Calculated properties

When a (100)-oriented FePdNi surface (I4mm, No. 107) (3.9 Å film) is calculated with DFT (PBEsol), the near-Fermi-level density of states (DOS, window half-width ≈ 0.2 eV) is 1.063 states/eV per atom and the degree of spin polarisation around EF is -64.13 %. We ran DFT (r2SCAN) on the (001) surface of UB12 (Fm-3m) (3.7 Å film) and found that its near-Fermi-level density of states (DOS, window half-width ≈ 0.2 eV) is 0.586 states/eV per atom. When the (010) surface of CaYRhGa (Amm2) (4.0 Å film) is calculated with HSE12s, the near-Fermi-level density of states (DOS, window half-width ≈ 0.2 eV) is 0.643 states/eV per atom. We ran DFT (r2SCAN) on a (100)-oriented Ta₅Pt surface (C2/m, No. 12) (9.6 Å film) (remark: doubtful: the cells may differ in a second way, such as a distortion that only some of them made, so their differences needn't come from the stated change) and found that its near-Fermi-level density of states (DOS, window half-width ≈ 0.2 eV) is 1.075 states/eV per atom. We ran v2-sregTM on a (100)-oriented Hf₃C₂O surface (C2/m, No. 12) (14.6 Å film) and found that its near-Fermi-level density of states (DOS, window half-width ≈ 0.2 eV) is 0.400 states/eV per atom. We ran r²SCAN+D4 on Sr₂Ca (I4/mmm, No. 139) and found that its near-Fermi-level density of states (DOS, window half-width ≈ 0.2 eV) is 1.259 states/eV per atom. We ran DFT (LDA) on Ba₂Au₆AgZn (C2/m, No. 12) and found that its near-Fermi-level density of states (DOS, window half-width ≈ 0.2 eV) is 0.347 states/eV per atom. When CaRuSn (P4/nmm, No. 129) is calculated with DFT (PBEsol), the near-Fermi-level density of states (DOS, window half-width ≈ 0.2 eV) is 0.395 states/eV per atom, the arithmetic mean of the Voigt and Reuss shear moduli is 30.47 GPa, the Young's modulus (Voigt–Reuss–Hill average) is 78.13 GPa, the elastic stiffness c11 is 118.8 GPa, the elastic stiffness c12 is 42.30 GPa and the elastic stiffness c13 is 33.80 GPa. We ran DFT (r2SCAN) on the (100) surface of Fe7Ni3 (C2/m) (6.3 Å film) and found that its near-Fermi-level density of states (DOS, window half-width ≈ 0.2 eV) is 0.965 states/eV per atom and its largest single-site spin moment (m_max) is 3.121 Bohr magnetons. When a (101)-oriented Ru₂CoAl₃ surface (P4/mmm, No. 123) (5.6 Å film) is calculated with hybrid DFT (HSE06) (remark: doubtful: the cells may be in different spin or electronic states, so their differences needn't come from the stated change), the near-Fermi-level density of states (DOS, window half-width ≈ 0.2 eV) is 0.487 states/eV per atom. We ran DFT (r2SCAN) on a (110)-oriented TiW₂Mn surface (F4̄3m, No. 216) (10.8 Å film) and found that its near-Fermi-level density of states (DOS, window half-width ≈ 0.2 eV) is 0.751 states/eV per atom, its degree of spin polarisation around EF is -16.26 % and its largest single-site spin moment (m_max) is 3.660 Bohr magnetons. When a (100)-oriented PdCu₅ surface (Cmmm, No. 65) (3.7 Å film) is calculated with DFT (PBEsol), the near-Fermi-level density of states (DOS, window half-width ≈ 0.2 eV) is 0.321 states/eV per atom. We ran hybrid DFT (HSE06) on a thin (101̄0)-oriented layer of Sc₃RuPt₂ (about 12 Å thick ({211} on the underlying cubic axes), with Cu for the outermost Pt) (remark: doubtful) and found that its near-Fermi-level density of states (DOS, window half-width ≈ 0.2 eV) is 0.431 states/eV per atom. We ran DFT (PBEsol) on AuAl (P4/nmm) and found that its near-Fermi-level density of states (DOS, window half-width ≈ 0.2 eV) is 0.278 states/eV per atom and its ⟨vF⟩ is 8.031 10⁵ m/s. When Ti2TaIr (P4/mmm) is calculated with DFT (r2SCAN), the near-Fermi-level density of states (DOS, window half-width ≈ 0.2 eV) is 0.797 states/eV per atom and the ⟨vF⟩ is 3.845 10⁵ m/s. When a (010)-oriented Hf₃NbCN₂ surface (Imm2, No. 44) (9.0 Å film) is calculated with DFT (r2SCAN), the near-Fermi-level density of states (DOS, window half-width ≈ 0.2 eV) is 0.518 states/eV per atom. We ran r²SCAN+SOC on a (010)-oriented PtAuAg₂ surface (C2/m, No. 12) (8.5 Å film) (remark: doubtful) and found that its near-Fermi-level density of states (DOS, window half-width ≈ 0.2 eV) is 0.391 states/eV per atom. We ran hybrid DFT (HSE06) on a thin (100)-oriented layer of Co₃PtNi₂ (about 11 Å thick (on the ordered crystal's own axes), with Cu for the outermost Ni) and found that its near-Fermi-level density of states (DOS, window half-width ≈ 0.2 eV) is 0.245 states/eV per atom, its degree of spin polarisation around EF is 0.42 % and its largest single-site spin moment (m_max) is 2.235 Bohr magnetons. We ran DFT (PBEsol) on a (101̄0)-oriented LaPdCd surface (P6̄2m, No. 189) (6.6 Å film) and found that its near-Fermi-level density of states (DOS, window half-width ≈ 0.2 eV) is 0.815 states/eV per atom. We ran vdW-DF-cx on a (001)-oriented Nb₃MoRu surface (Cmcm, No. 63) (9.0 Å film) and found that its near-Fermi-level density of states (DOS, window half-width ≈ 0.2 eV) is 0.812 states/eV per atom. When a (110)-oriented MgNb₂Rh₃ surface (P4/mmm, No. 123) (8.3 Å film) is calculated with DFT (r2SCAN), the near-Fermi-level density of states (DOS, window half-width ≈ 0.2 eV) is 0.786 states/eV per atom. When a (110)-oriented CaScHf₂N₄ surface (Imma, No. 74) (6.9 Å film) is calculated with DFT (LDA), the near-Fermi-level density of states (DOS, window half-width ≈ 0.2 eV) is 0.221 states/eV per atom. When a (100)-oriented Zr₃Al₂ surface (P4₂/mnm, No. 136) (15.2 Å film) is calculated with DFT (PBEsol), the near-Fermi-level density of states (DOS, window half-width ≈ 0.2 eV) is 1.159 states/eV per atom. When MgRuCoGe (F4̄3m, No. 216) is calculated with DFT (PBEsol), the near-Fermi-level density of states (DOS, window half-width ≈ 0.2 eV) is 0.613 states/eV per atom, the ⟨vF⟩ is 4.124 10⁵ m/s, the arithmetic mean of the Voigt and Reuss shear moduli is 86.42 GPa, the Young's modulus (Voigt–Reuss–Hill average) is 223.8 GPa, the elastic stiffness c11 is 291.4 GPa and the elastic stiffness c12 is 127.0 GPa.